Cd₂ZnTe₃ in No. 156, ε_biax = +0.5% in the (0001) plane
functional: HSE
lattice constant a: 4.560 Å
lattice constant c: 11.13 Å
density: 5.575 g/cm³
mean distance to the nearest neighbour: 2.755 Å
shortest distance from Zn to its first shell of neighbours: 2.663 Å
longest distance from Zn to its first shell of neighbours: 2.747 Å

Ag₈SF₆ in No. 148
functional: r²SCAN
lattice constant a: 9.145 Å
lattice constant c: 9.890 Å
density: 7.017 g/cm³
mean distance to the nearest neighbour: 2.209 Å

VSn2S3Se3 in R3, +2.4% biaxial strain in the (0001) plane
functional: r2SCAN+D3(BJ)
lattice constant a: 6.562 Å
lattice constant c: 17.11 Å
density: 4.852 g/cm³
mean distance to the nearest neighbour: 2.487 Å
shortest distance from Se to its first shell of neighbours: 2.657 Å
longest distance from Se to its first shell of neighbours: 2.674 Å

TiMoGe₂Si₂ in No. 38, -1% strain applied along the [001] axis
functional: r²SCAN
lattice constant a: 4.629 Å
lattice constant b: 4.657 Å
lattice constant c: 8.050 Å
density: 6.608 g/cm³
mean distance to the nearest neighbour: 2.651 Å
shortest distance from Si to its first shell of neighbours: 2.631 Å

CaCo₃B₂ in No. 191
functional: r²SCAN
lattice constant a: 5.167 Å
lattice constant c: 2.739 Å
density: 6.254 g/cm³
mean distance to the nearest neighbour: 2.144 Å

Te₄Sb₃AsCl₄ in No. 8, ε_biax = -2% in the (001) plane
functional: rVV10
lattice constant a: 12.39 Å
lattice constant b: 8.188 Å
lattice constant c: 9.383 Å
density: 4.886 g/cm³
mean distance to the nearest neighbour: 2.815 Å
shortest distance from Te to its first shell of neighbours: 2.746 Å

4H-zinc sulphide, pressure: 2.5 GPa
functional: r²SCAN
lattice constant a: 3.770 Å
lattice constant c: 12.34 Å
density: 4.260 g/cm³
mean distance to the nearest neighbour: 2.310 Å
shortest distance from S to its first shell of neighbours: 2.309 Å
longest distance from S to its first shell of neighbours: 2.314 Å
measured: ZnS (4H, P63mc) at ambient pressure: a = 3.82, c = 12.48 Å; ZnS (α (hexagonal), P63mc) at ambient pressure: density = 4.09 g/cm³ (theoretical density)

SrCuGe₃ in No. 107
functional: r²SCAN
lattice constant a: 4.461 Å
lattice constant c: 10.03 Å
density: 6.142 g/cm³
mean distance to the nearest neighbour: 2.638 Å

NbMoPd in No. 129, ε_biax = +1% in the (001) plane
functional: r²SCAN
lattice constant a: 3.272 Å
lattice constant c: 9.161 Å
density: 9.997 g/cm³
mean distance to the nearest neighbour: 2.716 Å
shortest distance from Pd to its first shell of neighbours: 2.696 Å
longest distance from Pd to its first shell of neighbours: 3.272 Å

ZnSn₂ in No. 225
functional: r²SCAN
lattice constant a: 6.686 Å
density: 6.728 g/cm³
mean distance to the nearest neighbour: 2.895 Å

ordered Sc₀.₅In₀.₅N in No. 59
functional: r²SCAN
lattice constant a: 3.260 Å
lattice constant b: 4.596 Å
lattice constant c: 6.448 Å
density: 6.454 g/cm³
mean distance to the nearest neighbour: 2.258 Å
shortest distance from N to its first shell of neighbours: 2.226 Å

NbRhPtZn in No. 22
functional: r²SCAN
lattice constant a: 5.628 Å
lattice constant b: 5.629 Å
lattice constant c: 7.522 Å
density: 12.72 g/cm³
mean distance to the nearest neighbour: 2.738 Å
mean distance from Nb to its 12 nearest neighbours: 2.763 Å

Cr₂Fe in No. 164, pressure: 2.5 GPa
functional: r²SCAN
remark: doubtful
lattice constant a: 4.079 Å
lattice constant c: 4.980 Å
density: 7.398 g/cm³
mean distance to the nearest neighbour: 2.489 Å
mean distance from the Cr site to its 8 nearest neighbours: 2.495 Å

NaH2N in C2
functional: GGA-PBEsol
lattice constant a: 5.184 Å
lattice constant b: 4.825 Å
lattice constant c: 3.565 Å
density: 1.625 g/cm³
mean distance to the nearest neighbour: 1.365 Å
β of the conventional cell: 116.6 °
measured: NaH2N (Fddd): density = 1.35 g/cm³

ordered In₀.₇₅Ga₀.₂₅Te₀.₂₅S₀.₇₅ in No. 6, ε_biax = +1.5% in the (001) plane
functional: r²SCAN
lattice constant a: 4.970 Å
lattice constant b: 4.063 Å
lattice constant c: 10.63 Å
density: 4.936 g/cm³
mean distance to the nearest neighbour: 2.514 Å
shortest distance from Ga to its first shell of neighbours: 2.325 Å

ScGaAl2N4 in P3m1, -0.5% uniaxial strain along [0001]
functional: r²SCAN
lattice constant a: 3.221 Å
lattice constant c: 10.35 Å
density: 4.013 g/cm³
mean distance to the nearest neighbour: 1.928 Å
shortest distance from Sc to its first shell of neighbours: 2.010 Å
longest distance from Sc to its first shell of neighbours: 2.154 Å